Calculated properties

Crystal, Symmetry, Case, Method, Remark, Result
PtAg3, Pm-3m, "Li substituting for Ag, 1 in 24", HSE06 hybrid DFT, -, electronic DOS in a window of about ±0.4 eV centered on the Fermi energy 0.224 states/eV per atom
Cl5Fr2OW, "I4mm, no. 107", "nitrogen dopant on an oxygen site (N(O)), on 1 of 4 sublattice sites", DFT (PBEsol), doubtful: the cell isn't fully relaxed, electronic DOS in a window of about ±0.4 eV centered on the Fermi energy 0.277 states/eV per atom
GeSe2SnY4, "I-4m2, no. 119", "neutral selenium on the germanium site (Se(Ge)), cell size N_atoms = 32", r2SCAN meta-GGA, -, average nearest-neighbor outward relaxation at the defect site 0.077 Å; maximum change in position of a host atom 0.087 Å
CdMg2S4Zn, "Cm, no. 8", "(010) surface plane, 6.0 Å slab", DFT (PBEsol), -, VBM depth below vacuum 6.19 eV
Ni3Fe, Cm, "neutral C interstitial, 32-atom cell, Ni-rich", r²SCAN+rVV10, doubtful: it includes the strain energy of another functional's geometry, defect formation enthalpy ΔHf 1.16 eV
AgIn5Te8, "P-42m, no. 111", "antimony dopant on a tellurium site (Sb(Te)) (next to 1 Ag and 2 In), on 1 of 16 sublattice sites", DFT-LDA, doubtful: it includes the strain energy of another functional's geometry, substitutional energy 0.87 eV
CHfN2Ti2, "P-3m1, no. 164", -, DFT (PBEsol), -, electronic DOS in a window of about ±0.4 eV centered on the Fermi energy 0.329 states/eV per atom; shear modulus (VRH average) 192.1 GPa; isotropic Young's modulus in the Voigt–Reuss–Hill (VRH) scheme 468.0 GPa; c11 524.2 GPa; c12 142.0 GPa; c13 165.1 GPa
Al2GaMgZn, "I4mm, no. 107", "indium dopant on a magnesium site (In(Mg)), on 1 of 5 sublattice sites", DFT (PBEsol), -, electronic DOS in a window of about ±0.4 eV centered on the Fermi energy 0.235 states/eV per atom
Zn4In2AsPN8, Pm, -, r2SCAN meta-GGA, doubtful: it includes the strain energy of another functional's geometry, enthalpy of formation -0.27 eV atom⁻¹
HfMgPtZn, "F-43m, no. 216", "aluminum dopant on a platinum site (Al(Pt)), 25% Al-doped", r2SCAN meta-GGA, -, a-axis length 6.502 Å; mean dopant-site bond length (CN = 8) 2.862 Å; change in cell volume per atom 1.834 %
V7Ge, Pm-3, "As substituting for Ge, 1 in 4", HSE06 hybrid DFT, -, electronic DOS in a window of about ±0.4 eV centered on the Fermi energy 0.621 states/eV per atom
CdS2SeZn2, "P63mc, no. 186", "neutral sulfur vacancy (V(S)) (next to 4 Zn), 48-atom simulation cell, with respect to the elemental phases", r²SCAN+D4, -, defect formation enthalpy ΔHf 4.10 eV